α-quartz SiO<sub>2</sub>(10-10) with a vicinal silanol density of 7.6 nm⁻², band of the O-H stretch of hydrogen-bonded OH bonded to Si (3 modes per cell) at the reacting site before the step O-H* + HfCl4 → O-HfCl3* + HCl, cell area 1.3 nm² | rev-vdW-DF2 (remark: not checked against measurements) | infrared band strength per cell for out-of-plane polarisation: 2.0 km/mol